[r2SCAN+rVV10] slab model of the monoclinic HfO2 (001) surface (P21/c, free-standing, 7 cation layers), bare (remark: this method missed its lab check): relative change in interlayer spacing from the bulk value for cation layers 1 and 2 (layer 1 at the surface, mean of the two faces) = 1.6 %, relative change in interlayer spacing from the bulk value for cation layers 2 and 3 (layer 1 at the surface, mean of the two faces) = 1.2 %, relative change in interlayer spacing from the bulk value for cation layers 3 and 4 (layer 1 at the surface, mean of the two faces) = 0.8 %